Task: estimate the PBEsol on HSE06 geometries result for a vacancy–Sc defect pair (V_N–Sc_Al) in AlN (charge -2, spin 1/2, about C1 symmetry, nucleus: Al with 4 N at 1.86 to 1.90 Å, 5.27 Å from the atom with the most spin) (remark: the isotropic part lacks core polarization).
Answer: isotropic ²⁷Al hyperfine coupling a 31.1 MHz and axial ²⁷Al hyperfine coupling b (A∥ = a + 2b) 1.91 MHz